Calculated properties

At the DFT-r2SCAN level, Sr2ScPd3Sb4 (P-4m2) shows a reflectance at 450 nm of 40 %, a reflectance at 550 nm of 39 %, a reflectance at 633 nm of 34 % and a reflectance at 650 nm of 33 %.
At the DFT-r2SCAN level, Nb2VIr (Ama2) shows a real part ε1 of the complex permittivity for 633 nm light of -4.6 and an Im(ε) at 633 nm of 40.
At the DFT-r2SCAN level, lanthanum manganese nitride (La2MnN3) (Immm) shows a modulus of elasticity in shear of 82.7 GPa, a modulus of elasticity of 209 GPa, a transverse contraction ratio of 0.26, a density ρ of 6.80 g cm⁻³, a bulk modulus of 147 GPa and an AU of 0.16.
According to DFT-r2SCAN, SiPN3 (Cc) has a mean Bader atomic volume of silicon of 3.1 Å3, a mean Bader atomic volume of phosphorus of 3.5 Å3 and a mean Bader atomic volume of nitrogen of 16.5 Å3.